We ran RPBE//rev-vdW-DF2 on the reaction 12 CoSi2(s) + Co(Me-amd)2(g) → Si3N4(s) + 13 CoSi(s) + 8 SiC(s) + 9 H2(g) (Me-amd: N,N'-dimethylacetamidinate) (remark: this method missed its lab check, putting depositions too far uphill) and found that its reaction free energy with each gas at 1 bar (200 °C) is -12.03 eV, its reaction free energy with each gas at 1 bar (300 °C) is -12.67 eV and its reaction free energy with each gas at 1 bar (400 °C) is -13.31 eV.
When Ni(PF3)4(g) + 2 SiH2I2(g) → NiSi2(s) + 4 PF3(g) + 4 HI(g) is calculated with r²SCAN+rVV10//rev-vdW-DF2 (remark: this method missed its lab check, putting depositions too far uphill), the reaction free energy with each gas at 1 bar (200 °C) is 0.22 eV and the reaction free energy with each gas at 1 bar (300 °C) is -0.48 eV.
When the reaction 1/2 [Cu(iPr-amd)]2(g) + 3 AlH3(N(CH3)3)(g) → CuAl2(s) + AlH2(iPr-amd)(g) + 3 N(CH3)3(g) + 7/2 H2(g) (iPr-amd: N,N'-diisopropylacetamidinate) is calculated with optB88-vdW//rev-vdW-DF2 (remark: this method missed its lab check, putting depositions too far uphill), the reaction free energy with each gas at 1 bar (200 °C) is -3.75 eV, the reaction free energy with each gas at 1 bar (300 °C) is -4.25 eV and the reaction free energy with each gas at 1 bar (400 °C) is -4.77 eV.